{"formula": "c-Si", "case": "substitutional Se dopant, charge-neutral", "xc": "DFT-PBEsol", "remark": "rough, as its electronic state depends on the k-points; the force constants are rough; sensitive to a small gap between the defect's levels", "on-site force constant of Se along the softest direction [eV/Å²]": 6.0, "Se self-force constant in the principal direction of intermediate stiffness [eV/Å²]": 6.0, "maximum principal value of the onsite force-constant tensor Φii of the selenium atom [eV/Å²]": 7.5}